DFT results

formula & system & method & remark & result \\
\hline
initially bare Si0.5Ge0.5(100), with buckled dimers (p(2×2)), after adsorbing 6.5 Br per nm² & removal of one surface atom as GeBr(g), 1.23 nm² cell & rev-vdW-DF2//r2SCAN+rVV10 & not checked against measurements; an upper bound; one random arrangement of the alloy & energy of removal at the most favourable site found, using surface ligands where any are needed 4.01 eV \\
gaseous TiCl4(OH2)⁺ & doublet, cation of: aquatetrachlorotitanium & ωB97X-D3(BJ) & - & ZPVE 0.840 eV; lowest normal-mode frequency (harmonic) 35 1/cm; largest harmonic wavenumber 3862 1/cm \\